Calculated properties

With the Boltzmann equation for a metal (r²SCAN, scaled by Ziman's formula, with PBEsol's spin-orbit correction), we obtain for LaYIn2Bi4 (space group Pm) (spin-orbit: if heavy) a r2SCAN Ziman electron-phonon resistivity at 77 K, SOC-corrected where applicable of 9.70 uOhm cm.